Calculated properties

borazine adsorbed on α-cristobalite SiO2(101) with 4.9 single silanols per nm², coverage 0.61 × 10¹⁴ cm⁻², molecular state | r2SCAN+rVV10 (remark: this method missed its lab check) | adsorption energy, negative when adsorption is favourable -0.55 eV